Calculated properties

binary-encounter-Bethe (BEB) theory on Hartree-Fock orbitals with an ωB97M-V threshold predicts that gaseous CoCl2(OH) (name: dichloro(hydroxo)cobalt) (remark: not checked against measurements; Hartree-Fock's electronic state may differ from DFT's) has an electron-impact total ionization cross section (TICS) at 12 eV of 0.0494 Å², an electron-impact total ionization cross section (TICS) at 15 eV of 0.810 Å², an electron-impact total ionization cross section (TICS) at 20 eV of 3.13 Å², an electron-impact total ionization cross section (TICS) at 30 eV of 6.33 Å², an electron-impact total ionization cross section (TICS) at 50 eV of 9.22 Å² and an electron-impact total ionization cross section (TICS) at 70 eV of 9.98 Å². binary-encounter-Bethe (BEB) theory on Hartree-Fock orbitals with an ωB97M-V threshold predicts that gaseous AsBr3 (name: arsenic tribromide) (remark: not checked against measurements) has an electron-impact total ionization cross section (TICS) at 12 eV of 0.572 Å², an electron-impact total ionization cross section (TICS) at 15 eV of 2.92 Å², an electron-impact total ionization cross section (TICS) at 20 eV of 6.96 Å², an electron-impact total ionization cross section (TICS) at 30 eV of 11.6 Å², an electron-impact total ionization cross section (TICS) at 50 eV of 14.8 Å² and an electron-impact total ionization cross section (TICS) at 70 eV of 15.0 Å². binary-encounter-Bethe (BEB) theory on Hartree-Fock orbitals with an ωB97M-V threshold predicts that gaseous SiCl3(OH) (name: trichloro(hydroxy)silane) (remark: not checked against measurements) has an electron-impact total ionization cross section (TICS) at 12 eV of 0.0228 Å², an electron-impact total ionization cross section (TICS) at 15 eV of 0.910 Å², an electron-impact total ionization cross section (TICS) at 20 eV of 3.78 Å², an electron-impact total ionization cross section (TICS) at 30 eV of 8.03 Å², an electron-impact total ionization cross section (TICS) at 50 eV of 11.7 Å² and an electron-impact total ionization cross section (TICS) at 70 eV of 12.6 Å². binary-encounter-Bethe (BEB) theory on Hartree-Fock orbitals with an ωB97M-V threshold gives gaseous ReO2Cl3 (name: trichlorodioxorhenium) (remark: not checked against measurements; Hartree-Fock's electronic state may differ from DFT's) an electron-impact total ionization cross section (TICS) at 12 eV of 0.101 Å², an electron-impact total ionization cross section (TICS) at 15 eV of 1.03 Å², an electron-impact total ionization cross section (TICS) at 20 eV of 3.99 Å², an electron-impact total ionization cross section (TICS) at 30 eV of 8.80 Å², an electron-impact total ionization cross section (TICS) at 50 eV of 13.1 Å² and an electron-impact total ionization cross section (TICS) at 70 eV of 14.3 Å². binary-encounter-Bethe (BEB) theory on Hartree-Fock orbitals with an ωB97M-V threshold predicts that gaseous HfCl4(CO) (name: carbonyltetrachlorohafnium) (remark: not checked against measurements; Hartree-Fock's electronic state may differ from DFT's) has an electron-impact total ionization cross section (TICS) at 12 eV of 0.0843 Å², an electron-impact total ionization cross section (TICS) at 15 eV of 1.53 Å², an electron-impact total ionization cross section (TICS) at 20 eV of 5.78 Å², an electron-impact total ionization cross section (TICS) at 30 eV of 11.6 Å², an electron-impact total ionization cross section (TICS) at 50 eV of 16.5 Å² and an electron-impact total ionization cross section (TICS) at 70 eV of 17.6 Å². binary-encounter-Bethe (BEB) theory on Hartree-Fock orbitals with an ωB97M-V threshold gives gaseous La(OH)3 (name: trihydroxolanthanum) (remark: not checked against measurements; Hartree-Fock's electronic state may differ from DFT's) an electron-impact total ionization cross section (TICS) at 12 eV of 0.150 Å², an electron-impact total ionization cross section (TICS) at 15 eV of 1.30 Å², an electron-impact total ionization cross section (TICS) at 20 eV of 3.39 Å², an electron-impact total ionization cross section (TICS) at 30 eV of 6.36 Å², an electron-impact total ionization cross section (TICS) at 50 eV of 9.39 Å² and an electron-impact total ionization cross section (TICS) at 70 eV of 10.4 Å². binary-encounter-Bethe (BEB) theory on Hartree-Fock orbitals with an ωB97M-V threshold gives gaseous ZrCl4(C2H4) (name: tetrachloro(ethylene)zirconium) (remark: not checked against measurements; Hartree-Fock's electronic state may differ from DFT's) an electron-impact total ionization cross section (TICS) at 12 eV of 0.139 Å², an electron-impact total ionization cross section (TICS) at 15 eV of 1.84 Å², an electron-impact total ionization cross section (TICS) at 20 eV of 6.83 Å², an electron-impact total ionization cross section (TICS) at 30 eV of 13.5 Å², an electron-impact total ionization cross section (TICS) at 50 eV of 19.0 Å² and an electron-impact total ionization cross section (TICS) at 70 eV of 20.1 Å². binary-encounter-Bethe (BEB) theory on Hartree-Fock orbitals with an ωB97M-V threshold predicts that gaseous P(CF3)2 (name: bis(trifluoromethyl)phosphorus) (remark: not checked against measurements) has an electron-impact total ionization cross section (TICS) at 12 eV of 0.103 Å², an electron-impact total ionization cross section (TICS) at 15 eV of 0.480 Å², an electron-impact total ionization cross section (TICS) at 20 eV of 1.41 Å², an electron-impact total ionization cross section (TICS) at 30 eV of 4.46 Å², an electron-impact total ionization cross section (TICS) at 50 eV of 8.23 Å² and an electron-impact total ionization cross section (TICS) at 70 eV of 9.88 Å².